DFT results

* diamond cubic Si, complex formed by an iron interstitial defect and a substitutional gold dopant, charge +1, spin 1, about Cs symmetry, nucleus: Si with 4 Si at 2.35 to 2.41 Å and 1 Fe at 2.66 Å, 2.66 Å from the atom with the most spin: HSE06 (remark: may be spin-contaminated; the isotropic part lacks core polarization) isotropic ²⁹Si hyperfine coupling a -7.08 MHz, axial ²⁹Si hyperfine coupling b (A∥ = a + 2b) -1.89 MHz
* 4H-SiC (space group P63mc), iridium-for-silicon substitution, 4H polytype, charge -1, spin 1, on the hexagonal site of Si, about Cs symmetry, nucleus: Si with 4 C at 1.84 to 1.89 Å, 3.12 Å from the atom with the most spin: DD-PBE0 on HSE06 geometries (remark: the ground state is unsure; the isotropic part lacks core polarization) isotropic ²⁹Si hyperfine coupling a -11.9 MHz, axial ²⁹Si hyperfine coupling b (A∥ = a + 2b) -0.82 MHz